Simulation summary

crystal & symmetry & case & theory & result \\
\hline
SrSn2Te3 & P-3m1 & - & TM & mh* (harmonic average over directions) 0.178 m₀ \\
intermetallic NiCuAl2 & P4/mmm & in the NiPtAl2 lattice & SCAN & net magnetic moment μ 0.0 μB per atom \\